## SnZrWS₆ (P3m1), cell parameters taken from SnZrWSe₆
r2SCAN+rVV10 results
electronic density of states near the Fermi level (within about 0.2 eV): 0.238 states/eV per atom

## hexagonal Sb₂Te (P3̄m1)
PBEsol results
remark: doubtful
electronic density of states near the Fermi level (within about 0.2 eV): 0.082 states/eV per atom

## B2 NiAl (Pm3̄m), (110) in-plane biaxial strain of +1.6%
WC results
electronic density of states near the Fermi level (within about 0.2 eV): 0.420 states/eV per atom
Fermi velocity averaged over the Fermi surface: 7.259 10⁵ m/s

## Mn₆In₂CN (P4/mmm), (001) in-plane biaxial strain of -0.5%
PBEsol results
electronic density of states near the Fermi level (within about 0.2 eV): 0.798 states/eV per atom
spin polarization near EF: -28.77 %
max. atomic spin moment ms: 1.226 μB
strain-induced change in total energy: 1.019 meV/atom
average in-plane normal stress (+ tensile, − compressive): -2.508 GPa

## La₂MoSbSe₂ (P4̄m2), pressurized to 3 GPa
AM05 results
electronic density of states near the Fermi level (within about 0.2 eV): 0.818 states/eV per atom

## Ir2PtPdSi4 (Pm), -0.8% biaxial strain in the (001) plane
PBEsol results
electronic density of states near the Fermi level (within about 0.2 eV): 0.172 states/eV per atom
strain-induced change in total energy: 2.176 meV/atom
average in-plane normal stress (+ tensile, − compressive): -2.930 GPa

## LaTi₂SbO₆ (Cm)
AM05 results
electronic density of states near the Fermi level (within about 0.2 eV): 0.151 states/eV per atom

## PdNiGeSi (Pmm2)
SCAN results
electronic density of states near the Fermi level (within about 0.2 eV): 0.272 states/eV per atom
Fermi velocity averaged over the Fermi surface: 6.828 10⁵ m/s

## ZrNbN₂ (P4/mmm), (001) in-plane biaxial strain of +3.6%
PW91 results
electronic density of states near the Fermi level (within about 0.2 eV): 0.496 states/eV per atom
strain-induced change in total energy: 50.38 meV/atom
average in-plane normal stress (+ tensile, − compressive): 18.50 GPa

## Pd₂Cu₂InSnBi₂ (P3m1)
WC results
electronic density of states near the Fermi level (within about 0.2 eV): 0.362 states/eV per atom

## Na₃Bi₂ (C2/c), +2.4% [100] uniaxial strain
PBEsol results
remark: doubtful
electronic density of states near the Fermi level (within about 0.2 eV): 0.302 states/eV per atom

## V₂C (P3̄m1)
PBEsol results
electronic density of states near the Fermi level (within about 0.2 eV): 0.539 states/eV per atom
Fermi velocity averaged over the Fermi surface: 2.160 10⁵ m/s
G_Hill: 93.66 GPa
Hill-averaged Young's modulus: 248.2 GPa
elastic stiffness coefficient c11: 467.1 GPa
elastic stiffness coefficient c12: 139.4 GPa

## Fe2CoNiB4 (Pm)
WC results
electronic density of states near the Fermi level (within about 0.2 eV): 0.493 states/eV per atom
spin polarization near EF: -54.50 %
max. atomic spin moment ms: 0.677 μB

## Sr₂ZrNbO₆ (P4/mmm)
LDA results
electronic density of states near the Fermi level (within about 0.2 eV): 0.228 states/eV per atom

## RuCu (C2/m)
revTPSS results
electronic density of states near the Fermi level (within about 0.2 eV): 0.840 states/eV per atom
Fermi velocity averaged over the Fermi surface: 3.264 10⁵ m/s

## Ir₃Cd₃AlAs (Pmm2)
PBEsol results
electronic density of states near the Fermi level (within about 0.2 eV): 0.523 states/eV per atom